wurtzite AlN, Sc–Be defect pair (Sc_Al–Be_Al), charge 0, spin 1/2, about C1 symmetry, nucleus: Al with 4 N at 1.87 to 1.90 Å, 1.88 Å from the atom with the most spin, the higher in isotropic coupling's size of 2 such by HSE (remark: the isotropic part lacks core polarization) → principal ²⁷Al hyperfine value (smallest in size) -25.6 MHz, principal ²⁷Al hyperfine value (middle in size) -28.4 MHz, principal ²⁷Al hyperfine value (largest in size) -29.2 MHz